First-principles data

the reaction Ir(MeCp)(cod)* → Ir(cyclo[C(CH2)CHCHCHCH])(cod)* + H* on Ir(211) precovered with 7.7 O per nm² (1.82 nm² cell, cod: 1,5-cyclooctadiene) was studied in optB88-vdW//rev-vdW-DF2 (remark: the same calculation in rev-vdW-DF2 missed its lab check on clean surfaces' barriers; it binds differently on the clean surface), where its difference in gas-referenced transition-state energy between the covered and clean surfaces (covered − clean) equals 2.34 eV.
CH3CH2I(ads) → CH2CH2I(ads) + H(ads) on Ru(0001) at an I precoverage of 4.9 nm⁻² (1.02 nm² cell) was studied in RPBE//rev-vdW-DF2 (remark: the clean surface's value is doubtful), where its difference in gas-referenced transition-state energy between the covered and clean surfaces (covered − clean) equals 2.33 eV.
the acetylacetonate complex Rh(acac)(CO)2* splitting into Rh(acac)(CO)* and CO* on Rh(111) precovered to 11.4 Al per nm² (1.57 nm² cell, acac: acetylacetonate) was studied in RPBE//rev-vdW-DF2 (remark: the layer has a lower arrangement that the search missed; the surface itself rearranges; the search may have missed a lower arrangement of the layer; it binds differently on the clean surface), where its difference in gas-referenced transition-state energy between the covered and clean surfaces (covered − clean) equals -1.05 eV.
the reaction Cu(P(CH3)3)(Cp)* → Cu(P(CH3)3)* + (Cp)* on Al-terminated θ-CuAl2(001) precovered with 3.3 (Cp) per nm² (1.83 nm² cell) was studied in rev-vdW-DF2 (remark: this method missed its lab check on clean surfaces' barriers; the barrier may be far too high, as the path may not begin at the reactant's lowest pose; the surface itself rearranges; the layer rearranges into a higher form than its reference, and a lower one may exist; the search may have missed a lower arrangement of the layer; it binds differently on the clean surface), where its difference in gas-referenced transition-state energy between the covered and clean surfaces (covered − clean) equals 1.51 eV.
Within optB88-vdW//rev-vdW-DF2, the reaction Ru(PF3)2* → Ru(PF3)* + PF3* on Ru/Si-terminated CsCl-type RuSi(110) precovered with 6.2 P per nm² (0.97 nm² cell) (remark: the same calculation in rev-vdW-DF2 missed its lab check on clean surfaces' barriers; the surface itself rearranges; the layer rearranges into a higher form than its reference, and a lower one may exist; the clean surface was searched harder than the layer; the clean surface's value is doubtful) is found to have a difference in gas-referenced transition-state energy between the covered and clean surfaces (covered − clean) of -0.28 eV.
Within r²SCAN+rVV10//rev-vdW-DF2, the reaction Si2H6* → SiH3SiH2* + H* on Si-terminated PtSi(011) (axes b < a < c) precovered with 3.8 CH2CHCH2 per nm² (1.58 nm² cell) (remark: the same calculation in rev-vdW-DF2 missed its lab check on clean surfaces' barriers; the saddle has no imaginary mode on a rigid slab; the barrier may be too low, as DFT didn't follow the whole path; it binds differently on the clean surface) is found to have a difference in gas-referenced transition-state energy between the covered and clean surfaces (covered − clean) of 0.36 eV.
the reaction CH3OH* → CH2OH* + H* on Mo(321) precovered with 3.0 (CH3)3CN per nm² (1.67 nm² cell) was studied in optB88-vdW//rev-vdW-DF2 (remark: the same calculation in rev-vdW-DF2 missed its lab check on clean surfaces' barriers; the layer has a lower arrangement that the search missed; the layer rearranges into a higher form than its reference, and a lower one may exist; the search may have missed a lower arrangement of the layer; the clean surface's cell may differ in width), where its difference in gas-referenced transition-state energy between the covered and clean surfaces (covered − clean) equals 0.30 eV.
Within RPBE//rev-vdW-DF2, the reaction Ti(N(CH3)2)2Cl2* → Ti(N(CH3)2)Cl2* + N(CH3)2* on Al-terminated γ-TiAl(110) precovered with 7.3 Cl per nm² (1.37 nm² cell) (remark: the layer has a lower arrangement that the search missed; the surface itself rearranges; counts from the reactant's rearranged layer; the top may be too high, as its layer is in a higher form than the reactant's; the search may have missed a lower arrangement of the layer; may include a further rebuilding of the surface; the layer is metastable; it binds differently on the clean surface) is found to have a difference in gas-referenced transition-state energy between the covered and clean surfaces (covered − clean) of 2.89 eV.
the reaction AlCl3* → AlCl2* + Cl* on Al-terminated Al3Ti(110) precovered with 8.6 Br per nm² (1.4 nm² cell) was studied in rev-vdW-DF2 (remark: this method missed its lab check on clean surfaces' barriers; the layer has a lower arrangement that the search missed; the surface itself rearranges; the layer rearranges into a higher form than its reference, and a lower one may exist; may include a further rebuilding of the surface; only an estimate, as no saddle converged; it binds differently on the clean surface), where its difference in gas-referenced transition-state energy between the covered and clean surfaces (covered − clean) equals 2.18 eV.
the W(CH3)6* → W(CH2)(CH3)5* + H* step on Si-terminated t-WSi2(112) at a N(CH3)2 precoverage of 3.2 nm⁻² (1.24 nm² cell) was studied in r²SCAN+rVV10//rev-vdW-DF2 (remark: the same calculation in rev-vdW-DF2 missed its lab check on clean surfaces' barriers; the clean surface's value is doubtful), where its difference in gas-referenced transition-state energy between the covered and clean surfaces (covered − clean) equals 0.88 eV.
the reaction SiH4* + F* → SiH3* + HF* on Si-terminated IrSi(011) (axes b < a < c) precovered with 5.1 F per nm² (1.57 nm² cell) was studied in RPBE//rev-vdW-DF2 (remark: the barrier may be too high, as the path starts above the reactants' lowest state; DFT didn't follow the whole path; the clean surface's value is doubtful), where its difference in gas-referenced transition-state energy between the covered and clean surfaces (covered − clean) equals 0.91 eV.
Within RPBE//rev-vdW-DF2, the Mo3Si(110) surface reaction SiH4* → SiH3* + H* (Si-terminated slab, 17.7 at./nm² of preadsorbed Si) (1.35 nm² cell) (remark: the saddle has no imaginary mode on a rigid slab; the search may have missed a lower arrangement of the layer; it binds differently on the clean surface) is found to have a difference in gas-referenced transition-state energy between the covered and clean surfaces (covered − clean) of 1.68 eV.